With rVV10, we obtain for dolomite C$_{2}$CaMgO$_{6}$ an electron effective mass of 1.85 mₑ.